1. (1 0 0) uranium diarsenide surface (space group P4/nmm), 3.9-Å-thick slab: PBEsol largest on-site spin moment 0.000 μ_B
2. Co5GeSi4 (space group P4/m), (110) surface, 13.6 Å film: r²SCAN surface energy 0.88 J/m²
3. InAuZrTe3 (space group P21/m), (010) surface, 8.1 Å film: PBEsol CBM depth below vacuum 4.38 eV
4. (0 0 1) intermetallic LuSn2 surface (space group Cmcm), 6.4-Å-thick slab: PBEsol electron work function 4.06 eV
5. NbTi2Si2C5 (space group P3m1), Ge_{C} defect (next to 3 Si and 1 Ti), substituted fraction x = 1/15: LDA (remark: doubtful: it includes the strain energy of another functional's geometry) substitution energy E_sub 1.48 eV
6. magnesium cobalt arsenide (MgCoAs) (space group Pnma), (0 1 0) slab, 3.9-Å-thick slab: HISS ionisation energy 4.04 eV
7. intermetallic Nb5Ir4Pd (space group P4/mmm): SevenNet-0 (machine-learned potential) volume per atom 16.3 Å^3/atom
8. CdIn2O4 (space group I41/amd), Cr substituting for In, 1 in 8: PBEsol (remark: doubtful: the moment doesn't fit the electron count, so bands are partly filled on this k-mesh) total magnetization of the cell 2.889 μ_B, largest on-site spin moment 2.456 μ_B
9. rubidium scandium telluride (RbScTe2) (space group R-3m), (11-20) slab, 10.6-Å-thick slab: LDA (remark: doubtful: it includes the strain energy of another functional's geometry) surface energy 0.50 J/m²
10. molybdenum ruthenium germanide (MoRuGe) (space group P-6m2), (11-20) slab, 10.5-Å-thick slab: HSE06 density of electronic states g(E) within roughly 0.2 eV on either side of the Fermi level 0.544 states/eV per atom
11. lanthanum palladium boride (La2Pd6B) (space group R-3m), (0001) slab, 15.4-Å-thick slab: HSEsol electron work function 3.94 eV
12. GaSF (space group Pnnm), ultrathin sheet, 3-layer slab: HSE06+D3 mean nearest-neighbour (NN) spacing 1.940 Å, out-of-plane distance between the outermost atoms 15.99 Å, average interlayer spacing 5.844 Å